We ran r²SCAN on the point defect v<sub>C</sub><sup>×</sup> in cubic Ru<sub>3</sub>HfC [Pm-3m, No. 221] (pure-element reservoirs, 40-atom supercell) and found that its formation energy is 0.43 eV.
We ran r²SCAN+SOC on the point defect Ti<sub>i</sub><sup>×</sup> in trigonal AgTi<sub>3</sub>S<sub>6</sub> [P-31c, No. 163] (pure-element reservoirs, 40-atom supercell) and found that its formation energy is -1.34 eV.
We ran PBEsol on the point defect B<sub>i</sub><sup>×</sup> in orthorhombic Fe<sub>2</sub>UB<sub>6</sub> [Immm, No. 71] (pure-element reservoirs, 27-atom supercell) and found that its formation energy is 3.29 eV.
We ran HSE06 on the point defect v<sub>C</sub><sup>×</sup> in rhombohedral GaTi<sub>2</sub>C [R-3m, No. 166] (pure-element reservoirs, 28-atom supercell) (remark: doubtful: it includes the strain energy of another functional's geometry) and found that its formation energy is 3.58 eV.